Simulation summary

amorphous La2Si2O7, reaction La-O + CH3OH → La-OCH3 + H-O of one molecule with one La-O bond, at one 2.36 Å bond picked for a low transition state, with the attacked La bonded to 6 O, and the leaving O to 1 Si and 2 La at angles of 101° and 165° to the bond, in the product | r²SCAN+rVV10 (remark: a learned potential made the glass; other bonds change too) | Bader charge on the attacked La atom: 2.13 e | net Bader charge on the departing O: -1.51 e | Bader charge of the oxygen from the molecule: -1.23 e | Bader charge q(H) of the transferred atom: 0.65 e